Task: estimate the DFT (PBE) result for ordered Ga0.8Al0.2As0.2P0.2Sb0.6 (Cm) (uniaxially strained by -3% along [001]).
Answer: first-shell As bond distance (max.) 2.516 Å and avg. transverse strain ε_T 0.613 %

Q: What does DFT (PBEsol) give for ordered In0.5Ga0.5As (Cm) (uniaxially strained by +1.6% along [010])?
A: The first-shell As bond distance (max.) is 2.638 Å and the avg. transverse strain ε_T is -0.432 %.

Task: estimate the DFT (PBEsol) result for niobium diarsenide (C2/m) (uniaxially strained by +1% along [100]).
Answer: first-shell As bond distance (max.) 3.064 Å and avg. transverse strain ε_T -0.205 %

Task: estimate the r2SCAN meta-GGA result for Mg3Sb2As2P2 (Cmm2) (uniaxially strained by +0.5% along [010]).
Answer: first-shell As bond distance (max.) 2.795 Å and avg. transverse strain ε_T -0.174 %